Calculated properties

Q: What does r2SCAN meta-GGA give for a (11-20)-oriented rhombohedral Cd3Hg2Se5 surface in No. 160 (thickness t = 4.3 Å)?
A: The conduction band minimum below the vacuum level is 3.9 eV.

Task: estimate the DFT (PBEsol) result for tetragonal NaZn2GaO4 in No. 121.
Answer: formation energy from the elements -1.7 eV atom⁻¹

Q: What does DFT-LDA give for a (100)-oriented tetragonal Mg2CdZnO4 surface in No. 121 (thickness t = 11.8 Å) (remark: doubtful: it includes the strain energy of another functional's geometry)?
A: The surface energy per unit area is 2.6 J/m^2.

Q: What does r2SCAN meta-GGA give for the neutral Ag_Cl defect (site 2 of 2) in rhombohedral Ag2PbSnCl6 in No. 146 (30-atom supercell, referenced to the pure elements)?
A: The ΔEf is 3.2 eV.

Q: What does r2SCAN meta-GGA give for tetragonal Mg4Co in No. 87?
A: The a-axis lattice constant is 7.674 Å and the c lattice constant is 3.117 Å.

Task: estimate the r2SCAN meta-GGA result for a (010)-oriented orthorhombic silicon carbide surface in No. 38 (thickness t = 12.6 Å).
Answer: mean nearest-neighbor separation 1.781 Å, distance between the top and bottom atomic planes of the slab 11.88 Å and closest atom–atom distance 1.533 Å

Q: What does DFT-LDA give for a (110)-oriented tetragonal TiAu3Zn2 surface in No. 123 (thickness t = 10.8 Å) (remark: doubtful)?
A: The spin polarization around the Fermi energy is 1.68 %.

Task: estimate the GAM result for a (10-10)-oriented hexagonal Mg2PdGa3 surface in No. 194 (thickness t = 4.5 Å).
Answer: work function Φ 3.7 eV